Calculated properties

Formula & Symmetry & Case & Functional & Remark & Result \\
\hline
Ru(0001) surface with a 1/4 ML p(2×2) oxygen adlayer in hcp hollow sites & - & Br atom (bonded to Ti) of intact adsorbed TiBr4, coverage 0.99 per nm² & r2SCAN+rVV10 & partly dissociated, with a bond stretched by over 18%; at best metastable, as a reacted form is lower; a bond of the surface opens & bond distance R(Br–Ti) 2.38 Å; z − z(top heavy atom of the adsorbate-free surface) 3.5 Å \\
α-Al₂O₃(0001) (hydroxylated, bridging OH: 15.3 nm⁻²) & - & band of the symmetric C-H stretch of CH2 bonded to two C (one mode per cell) at the reacting site after the step O-H* + Ru(EtCp)2 → O-Ru(EtCp)* + EtCpH, 1.4 nm² cell & GGA-PBEsol & such values missed their lab check in r2SCAN+rVV10; the product may have lower forms & harmonic normal-mode frequency 2916 cm-1 \\
2H-aluminium nitride & - & Ga_Al-Ge_Al pair, charge -1, atom: N with 2 Al at 1.85 to 1.87 Å, 1 Ga at 1.94 Å and 1 Ge at 2.01 Å, 1.9 Å from the defect & PBEsol ΔSCF on r2SCAN geometries & such values missed their lab check & N 1s core-level binding energy shift from the defect-free crystal -0.57 eV \\
a single Co adatom on Ti(0001) & - & - & RPBE & the same calculation in r2SCAN+rVV10 missed its lab check on barriers; the adatom is metastable, as it's lower once it enters or rearranges the surface; functionals disagree on its spin & adatom–substrate atom exchange barrier 1.333 eV \\
hafnium zirconate (HfZrO₄) & P2₁ & point defect Er_Hf, an ordered alloy & DD-RSH-CAM & this method missed its lab check; 4f levels left out & transition level (−/+) above E_v 1.49 eV; transition level (−/+) below E_c 5.23 eV \\
YF3(010) & - & reaction Y* + 3 F* + 2 Si(CH3)3(OCH3)(g) → Y vacancy + YF(OCH3)2(g) + 2 SiF(CH3)3(g) at a top Y atom (originally bonded to 8 F), 1.66 nm² cell & HSE06-D3(BJ)//r2SCAN+rVV10 & r2SCAN+rVV10 missed its lab check on which materials etch & total reaction energy per atom removed 6.03 eV \\
carbon substituting for oxygen near the interface of amorphous HfO₂ on amorphous In₂O₃ & - & 2.3 Å into the amorphous In2O3 from interface 1 & HSE06 & one site in one model; one charge is only metastable; includes a wider rearrangement of the stack; an unsure charge correction; this method missed its lab check & (+6/+4) charge transition level above the a-In₂O₃ VBM 3.52 eV \\
α-cristobalite SiO₂(101) surface with a single-silanol density of 4.9 nm⁻² & - & reaction O-Ta(NMe2)4* + O → O-Ta(NMe2)3(NMeCH2)* + OH (hydrogen abstraction by a radical; following O-H* + Ta(NMe2)5 → O-Ta(NMe2)4* + HNMe2; the grafted Ta is bonded to one O of the surface), 1.63 nm² cell & HSE06-D3(BJ)//r2SCAN+rVV10 & not checked against measurements; other bonds change too & reaction energy ΔE, separated reactants → separated products -0.87 eV \\
baddeleyite-type hafnium(IV) oxide & - & Sr_Hf-Cuᵢ pair, charge +2, spin 1/2, about C1 symmetry, nucleus: Hf with 7 O at 2.01 to 2.33 Å, 2.08 Å from the atom with the most spin & r2SCAN on HSE06 geometries & the isotropic part lacks core polarization & ¹⁷⁷Hf Fermi contact hyperfine interaction -24.5 MHz; ¹⁷⁷Hf anisotropic hyperfine parameter b (A∥ = a + 2b) -0.78 MHz \\
anatase TiO2 (I41/amd) with Sb on 1.56% of the Ti sites (4.6×10²⁰ cm⁻³) & - & periodic array of neutral dopants, at the undoped r2SCAN lattice, no spin-orbit coupling & r²SCAN & not checked against measurements & free electrons per dopant 1 \\
amorphous 4:1:1 indium-gallium-zinc oxide & - & In atom (neighbours O at 2.17, 2.21, 2.24, 2.25 and 2.26 Å; H at 1.85 Å; nearest metal Ga at 3.20 Å; 1.85 Å from the defect) at an O vacancy with one H 3.7 Å away (charge -1; as H on metal; the missing O was bonded to 4 In; the metals nearest to the vacant site are Ga at 1.7 Å, In at 1.7 Å, In at 1.8 Å, In at 3.2 Å and Zn at 3.6 Å) & HSE06 on r2SCAN geometries & such values missed their lab check, which had only other elements; a learned potential made the glass; it may ionize in a larger cell; metals trap two of the electrons, and in HSE06 such forms are almost never as stable as charge +1 & ¹¹⁵In NMR quadrupolar coupling parameter C_Q 176 MHz; EFG asymmetry parameter η 0.69 \\
gas-phase protolysis Sc(Me-amd)Cp2 + HCl → Sc(Me-amd)CpCl + CpH & - & Me-amd: N,N'-dimethylacetamidinate & transition-state theory with Eckart tunneling on r2SCAN-D4//ωB97X-D3(BJ) & the same calculation in ωB97M-V missed its lab check on rates; a lower saddle may exist & log10 rate constant (cm3 molecule-1 s-1, 100 °C, high-P limit) -16.1; log10 rate constant (cm3 molecule-1 s-1, 200 °C, high-P limit) -15.6; log10 rate constant (cm3 molecule-1 s-1, 300 °C, high-P limit) -15.3; log10 rate constant (cm3 molecule-1 s-1, 400 °C, high-P limit) -15.0 \\
Ga(C₂H₅)I₂ + HI → GaI₃ + C₂H₆ protolysis transition state in the gas phase & - & singlet path & ωB97X-D3(BJ) & - & magnitude of ν_imag 1050 cm-1; Ga–H bond length (additional bond between the reactants) 1.88 Å; Mayer bond order of the additional Ga–H bond between the two reactants 0.13; sum of Hirshfeld charges on the atoms of the first reactant -0.03 e \\
amorphous In-Ga-Zn oxide (In:Ga:Zn = 3:1:1) & - & Zn atom (neighbours O at 2.00, 2.02, 2.05 and 2.11 Å; H at 1.72 Å; nearest metal In at 2.81 Å; 1.72 Å from the defect) at interstitial H (charge -1; as H on metal; nearest metals Zn at 1.7 Å, In at 1.8 Å, Zn at 2.8 Å, Ga at 3.1 Å and In at 3.2 Å) & HSE06 on r2SCAN geometries & such values missed their lab check; a learned potential made the glass; usually not the lowest form at this charge; the sign means little, as η is near 1 & ⁶⁷Zn quadrupole coupling C_Q (eQV_zz/h) -9.7 MHz; EFG asymmetry parameter η 0.98 \\
amorphous 1:3:6 indium-gallium-zinc oxide & - & O atom (of a hydroxyl; neighbours Zn at 1.97 Å (which has 4 O), Zn at 2.07 Å (4 O), In at 2.34 Å (6 O); H at 0.993 Å; 0.99 Å from the defect) at interstitial H (charge +1; as a hydroxyl; nearest metals Zn at 2.3 Å, Zn at 2.4 Å, Zn at 2.5 Å, Zn at 2.6 Å and In at 2.8 Å) & r2SCAN ΔSCF & a learned potential made the glass; includes a lasting rearrangement of the glass; without the cell's charged background, about 0.2 eV higher per unit of positive charge & O 1s BE shift vs. mean O BE of the defect-free film 1.29 eV \\
clean wz-ZnO(101̄0) surface & - & ordered monolayer of the sulfonic acid C4H10O3S (R-SO3H → RSO3* + H*, R = butyl, H* on a surface anion) & r2SCAN+rVV10 on rev-vdW-DF2 geometries & not checked against measurements; a small difference, which magnifies errors & energy change per molecule added on taking the packing density from 2.39 to 2.98 per nm² (negative if energy is released) -3.6 eV; energy change per molecule added on taking the packing density from 2.98 to 3.98 per nm² (negative if energy is released) -2.2 eV \\
amorphous 1:4:1 indium-gallium-zinc oxide & - & Zn atom (with a share of the trapped electrons; neighbours O at 1.89, 1.95 and 2.09 Å; nearest metal In at 2.61 Å; 3.49 Å from the defect) at interstitial H (charge -1; as a hydroxyl; nearest metals Ga at 2.3 Å, Ga at 2.5 Å, Ga at 2.5 Å, Ga at 2.9 Å and In at 3.3 Å) & HSE06 ΔSCF on r2SCAN geometries & not checked against measurements; a learned potential made the glass; metals trap two of the electrons, and in HSE06 such forms are almost never as stable as charge +1; includes a lasting rearrangement of the glass; without the cell's charged background, about 0.2 eV higher per unit of positive charge & Zn 2p BE shift vs. mean Zn BE of the defect-free film -0.45 eV \\
pristine aluminum (100) surface & - & one impact of a neutral 25 eV Ar atom, incident along the normal, on a line that passes 1.06 Å from Al at the top and 1.96 Å from Al at the top, slab at 0 K, at the moment of the greatest force on the projectile & r²SCAN & not checked against measurements; one trajectory, not a mean & E_pot relative to the resting slab plus the isolated projectile 8.89 eV \\
adsorbed CH₃CH(CH₃)OH on Mo(110) (cyclopentadienyl precoverage 2.3 nm⁻²) & - & 1.75 nm² cell & RPBE//rev-vdW-DF2 & the same calculation in rev-vdW-DF2 missed its lab check on clean surfaces & adsorption energy (negative values indicate binding) 0.53 eV \\
gaseous InMe2(acac) & - & name: (acetylacetonato)dimethylindium & G0W0@ωB97X-D3(BJ)//ωB97X-D3(BJ) & not checked against measurements & ionization energy of occupied level 14, counted from the highest, degenerate levels grouped 16.1 eV; ionization energy of occupied level 15, counted from the highest, degenerate levels grouped 16.2 eV; ionization energy of occupied level 16, counted from the highest, degenerate levels grouped 17.8 eV; ionization energy of occupied level 17, counted from the highest, degenerate levels grouped 19.3 eV; ionization energy of occupied level 18, counted from the highest, degenerate levels grouped 21.3 eV; ionization energy of occupied level 19, counted from the highest, degenerate levels grouped 21.3 eV \\
Ga7AlAs8 & F-43m & Hf on Ga's site, an ordered alloy, on the 24g site with 4 As neighbours at a mean 2.46 Å & r²SCAN & - & QTAIM charge of the Hf atom with the defect in the +1 charge state 1.83 e; QTAIM charge of the Hf atom with the defect in the 0 charge state 1.66 e \\
amorphous In-Ga-Zn oxide (In:Ga:Zn = 1:3:2) & - & Zn atom (bonded to 4 O; to 5 O without the defect; 2.74 Å from the defect) at interstitial H (charge -1; as a hydroxyl; nearest metals Ga at 2.3 Å, Zn at 2.4 Å, Zn at 2.7 Å, In at 2.8 Å and Ga at 2.8 Å) & HSE06 on r2SCAN geometries & such values missed their lab check; a learned potential made the glass; metals trap two of the electrons, and in HSE06 such forms are almost never as stable as charge +1; includes a lasting rearrangement of the glass & ⁶⁷Zn quadrupole coupling C_Q (eQV_zz/h) 19.8 MHz \\
indium zinc oxide (amorphous, 1 In per 2 Zn) & - & Zn atom (bonded to 4 O; 3.62 Å from the defect) at an O vacancy (charge 0; the missing O was bonded to 1 In and 2 Zn; nearest metals Zn at 1.6 Å, Zn at 1.6 Å, In at 1.9 Å, Zn at 3.3 Å and Zn at 3.4 Å) & LAK on r2SCAN geometries & such values missed their lab check; a learned potential made the glass & ⁶⁷Zn quadrupole coupling C_Q (eQV_zz/h) 16.6 MHz \\
gaseous VCl3(NHMe) & - & name: trichloro(methylamido)vanadium & ωB97M-V//ωB97X-D3(BJ) & not checked against measurements; unsure, as CCSD(T) disagrees & adiabatic electron affinity E_ea 3.19 eV \\
Mg1 Se4 Zn3 & P4̄3m & point defect Sr_Mg, an ordered alloy & r2SCAN with HSE06 band edges & a charge may not be stable; a further charge may be stable & highest stable charge q 1 e; lower limit of the stable charge states 0.00 e \\
reaction Rh(acac)(cod)* → Rh(cyclo[CCH2CH2CHCHCH2CH2CH])(acac)* + H* on Rh(211) precovered with 7.3 CO per nm² & - & 1.78 nm² cell, acac: acetylacetonate, cod: 1,5-cyclooctadiene & harmonic transition-state theory on rev-vdW-DF2 & this method missed its lab check on clean surfaces' barriers; may be too fast, as any rise to the separated fragments isn't counted & log10 of the forward rate coefficient in s⁻¹ at 200 °C 5.4; log10 of the forward rate coefficient in s⁻¹ at 300 °C 6.6; log10 of the forward rate coefficient in s⁻¹ at 400 °C 7.5; common logarithm of the reaction probability per surface collision from the gas phase at 300 °C, layer blocking not included 0.0 \\
zinc-blende AlAs & F-43m & C on As's site next to interstitial H, charge -2, C2v symmetry & PBEsol at r2SCAN's lattice & - & average distance between the defect H and its 2 neighbouring Al atoms in a supercell of 64 lattice sites sampled at a single k-point 1.833 Å; average distance between the defect C and its 4 neighbouring Al atoms in a supercell of 64 lattice sites sampled at a single k-point 2.003 Å \\
Ge(100)-(2×1):SH,H with one SH and one H per dimer and the SH groups aligned along one side of the row & - & reaction S-H* + InMe3 → S-InMe2* + CH4 (first ligand exchange), 1.28 nm² cell & r2SCAN+rVV10 & - & TS distance between the H and C atoms that become bonded 1.63 Å; TS distance between the In and S atoms that become bonded 2.81 Å; d(S–H) at the TS (bond cleaved) 1.53 Å; d(In–C) at the TS (bond cleaved) 2.35 Å; lower-bound estimate of the transition structure's imaginary frequency 757 cm-1 \\
monolayer penta-PdSe₂ (free-standing) containing Fe_Pd & - & - & rev-vdW-DF2 & - & charge state with the lowest formation energy at midgap E_F 0.00 e \\
GaN in the flat-layer P6_3/mmc-type hexagonal structure (planarity imposed), with Be on 4.17% and Si on 4.17% of cation sites & - & stress-free, one quasi-random Ga44Be2Si2N48 cell & HSE06 on r2SCAN+rVV10 geometries & not checked against measurements & highest occupied level relative to that of the wurtzite phase, aligned at the anions 0.47 eV; CBO with respect to the wurtzite phase (anion-aligned, positive if higher than in wurtzite) -0.05 eV \\
transition state of the gas-phase silylation Pt(acac)2 + SiHCl3 → Pt(SiCl3)(acac) + Hacac & - & singlet path, step 1 of 2; Hacac: acetylacetone (enol), acac: acetylacetonate & ωB97X-D3(BJ) & - & H–O separation for the bond created by the reaction 2.43 Å; H-O Mayer bond order (bond formed by the reaction) 0.00 \\
gaseous SnMe(NH2)3 & - & name: triamido(methyl)tin & G0W0@ωB97X-D3(BJ)//ωB97X-D3(BJ) & not checked against measurements & ionization energy of occupied level 8, counted from the highest, degenerate levels grouped 16.0 eV; ionization energy of occupied level 9, counted from the highest, degenerate levels grouped 16.4 eV; ionization energy of occupied level 10, counted from the highest, degenerate levels grouped 22.4 eV; ionization energy of occupied level 11, counted from the highest, degenerate levels grouped 25.9 eV \\